gaseous Si(SiH3)2, name: bis(silyl)silicon
functional: ωB97M-V//ωB97X-D3(BJ)
cation energy change on optimisation from the neutral molecule's geometry: -0.73 eV
energy change of the anion on relaxation from the neutral geometry: -0.25 eV

gaseous GeF3(NH2), name: aminotrifluorogermane
functional: ωB97M-V//ωB97X-D3(BJ)
cation energy change on optimisation from the neutral molecule's geometry: -0.92 eV

gaseous RhCp(PF3), name: (cyclopentadienyl)(trifluorophosphine)rhodium
functional: ωB97M-V//ωB97X-D3(BJ)
remark: a ground state's spin is unsure
cation energy change on optimisation from the neutral molecule's geometry: -0.38 eV
energy change of the anion on relaxation from the neutral geometry: -0.48 eV

gaseous SiClI, name: chloroiodosilylene
functional: ωB97M-V//ωB97X-D3(BJ)
cation energy change on optimisation from the neutral molecule's geometry: -0.33 eV
energy change of the anion on relaxation from the neutral geometry: -0.27 eV